First-principles data

FeP2O6 [C2/c]; HSE06; ε<sub>∞</sub>: 2.65; optical index n: 1.63; optical anisotropy Δn: 0.017; sub-bandgap reflectance: 0.057; high-frequency polarizability α<sub>∞</sub>: 9.30 Å³ per formula unit
YHSe [P-6m2]; r2SCAN; average vibrational frequency of the yttrium atoms: 164 cm-1; average vibrational frequency of the hydrogen atoms: 1001 cm-1; average vibrational frequency of the selenium atoms: 155 cm-1
ScSi<sub>4</sub>B<sub>18</sub>C [C2/m], at 600 K; r2SCAN; phononic part of the thermal conductivity: 6.9 W/m-K; lattice thermal conductivity without isotope scattering: 7.2 W/m-K; lattice thermal conductivity of a polycrystal with 100 nm grains: 4.9 W/m-K; lattice thermal diffusivity: 2.0 mm²/s; constant-volume heat capacity: 3.53 MJ/(m³ K); heat-capacity-weighted anharmonic phonon linewidth as a percentage of frequency: 1.1
Nb4VO12 [P1]; r2SCAN+U; formation enthalpy: -2.85 eV atom⁻¹
Ba<sub>6</sub>ZrS<sub>8</sub> (barium zirconium sulfide) [Fm-3m]; HSE06; ε<sub>∞</sub>: 4.29; optical index n: 2.07; optical anisotropy Δn: 0.000; sub-bandgap reflectance: 0.122; high-frequency polarizability α<sub>∞</sub>: 61.2 Å³ per formula unit
RbKZn2Sb2 [P-3m1], at 300 K; r2SCAN+rVV10; wavenumber below which vibrational modes carry 50% of the heat current: 46 cm-1; wavenumber below which vibrational modes carry 90% of the heat current: 111 cm-1
germanium difluoride [Pnma], conduction electrons; HSE06 + spin-orbit coupling; thermoelectric power (TEP) at 600 K with doping of 1e+18 per cubic centimetre: -642 uV/K; thermoelectric power (TEP) at 600 K with doping of 1e+19 per cubic centimetre: -444 uV/K; thermoelectric power (TEP) at 600 K with doping of 1e+20 per cubic centimetre: -250 uV/K; thermoelectric power (TEP) at 600 K with doping of 1e+21 per cubic centimetre: -88 uV/K
Ba<sub>3</sub>SrMg<sub>4</sub>F<sub>16</sub> (barium strontium magnesium fluoride) [Cm]; r2SCAN (remark: signs depend on the cell's orientation); r53 Pockels coefficient: -0.23 pm/V; r51 Pockels coefficient: 0.15 pm/V; r21 Pockels coefficient: 0.13 pm/V; r42 Pockels coefficient: -0.05 pm/V
TiSe<sub>5</sub> (titanium selenide) [Cmcm]; r2SCAN + spin-orbit coupling (remark: The undoped crystal's own electrons and holes change the coefficient by 10 μV/K or more up to 10¹⁹ per cm³ at 300 K, up to 10¹⁹ at 600 K and up to 10²⁰ at 900 K, and the second set's often at heavier doping and lower temperature too. Those values, of which some even have their sign reversed, hang on the gap, and on giving electrons and holes the same relaxation time. r2SCAN usually makes a gap too narrow. HSE06 gives these bands a gap of 0.13 eV); undoped thermopower S at 300 K with relaxation time inversely proportional to the DOS: 92 uV/K; undoped thermopower S at 600 K with relaxation time inversely proportional to the DOS: 103 uV/K; undoped thermopower S at 900 K with relaxation time inversely proportional to the DOS: 95 uV/K
platinum sesquisulfide [R-3m]; r2SCAN+rVV10; volume per atom: 18.0 Å³ per atom
CaLa<sub>4</sub>Te<sub>5</sub> (calcium lanthanum telluride) [I4/mmm]; r2SCAN; phonon energy ħω below which 50% of the resistivity ρ(77 K) arises: 8.4 meV
NiPd<sub>2</sub>Te<sub>2</sub> (nickel palladium telluride) [Ibam]; r2SCAN; 1D u<sub>rms</sub>(Ni) at 0 K: 0.045 Å; 1D u<sub>rms</sub>(Pd) at 0 K: 0.044 Å; 1D u<sub>rms</sub>(Te) at 0 K: 0.037 Å